Compound  Symmetry  System  Functional  Surface energy [J/m2]
LiZnTiVN4  I-4  (112) surface  DFT (r2SCAN)  1.76
Sn2ZrSe4  Pbam  (110)-oriented surface  r2SCAN+rVV10  0.19
YTlSiO4  Pnma  (010)-oriented surface  DFT (r2SCAN)  0.36
Si5C2N4  Cm  (010)-oriented surface  DFT (r2SCAN)  2.91